Calculations on a sheet of SnZnS2 (two layers, turned 180°, S over S) with DFT-LDA yield a near-Fermi-level density of states (DOS, window half-width ≈ 0.2 eV) of 0.251 states/eV per atom.
Calculations on a free-standing 2D crystal of Ni2SnTe2 (double layer, interlayer rotation 180°, Te–Te eclipsed across the interface) with HSE06+D3(BJ) yield a near-Fermi-level density of states (DOS, window half-width ≈ 0.2 eV) of 0.431 states/eV per atom.
With BEEF-vdW, we obtain for a sheet of Mn2Ga2Se5 (remark: not the ground state) a near-Fermi-level density of states (DOS, window half-width ≈ 0.2 eV) of 0.205 states/eV per atom and a maximum local spin moment of 4.291 μB.
Calculations on a sheet of Ni2AsSe2 (two layers, parallel, Se over Se) with vdW-DF yield a near-Fermi-level density of states (DOS, window half-width ≈ 0.2 eV) of 0.538 states/eV per atom.
Calculations on a free-standing 2D crystal of Ti2PSe2 (parallel bilayer, Se-on-Se stacking) with TM yield a near-Fermi-level density of states (DOS, window half-width ≈ 0.2 eV) of 0.392 states/eV per atom.
Calculations on a free-standing 2D crystal of nickel monotelluride (NiTe) (bilayer, parallel stacking, Te above subsurface Te) with r²SCAN+D3(BJ) yield a near-Fermi-level density of states (DOS, window half-width ≈ 0.2 eV) of 0.731 states/eV per atom and a bilayer binding energy of 0.611 J/m2.
Calculations on a sheet of CoSe (two layers, parallel, Se over Se) with EV93 yield a near-Fermi-level density of states (DOS, window half-width ≈ 0.2 eV) of 0.928 states/eV per atom.
With DFT-LDA, we obtain for a free-standing 2D crystal of MnSeTe (2L, parallel, top-layer Se over bottom-layer Te) a near-Fermi-level density of states (DOS, window half-width ≈ 0.2 eV) of 0.671 states/eV per atom, a spin polarization around the Fermi energy of -15.64 % and a maximum local spin moment of 2.828 μB.
Calculations on a free-standing 2D crystal of Mn2SSe2 (double layer, interlayer rotation 180°, Se–Se eclipsed across the interface) with rVV10 yield a near-Fermi-level density of states (DOS, window half-width ≈ 0.2 eV) of 0.507 states/eV per atom, a spin polarization around the Fermi energy of 27.65 %, a maximum local spin moment of 3.709 μB and a bilayer binding energy of 0.349 J/m2.
With r2SCAN meta-GGA, we obtain for a sheet of TaS2 (two layers, turned 180°, S over Ta) a near-Fermi-level density of states (DOS, window half-width ≈ 0.2 eV) of 0.766 states/eV per atom.
Calculations on a free-standing 2D crystal of tantalum(IV) selenide (TaSe2) (bilayer, parallel stacking, Se above subsurface Se) with vdW-DF3-opt2 yield a near-Fermi-level density of states (DOS, window half-width ≈ 0.2 eV) of 0.577 states/eV per atom.
With rVV10, we obtain for a free-standing 2D crystal of InSb2Se a near-Fermi-level density of states (DOS, window half-width ≈ 0.2 eV) of 0.629 states/eV per atom.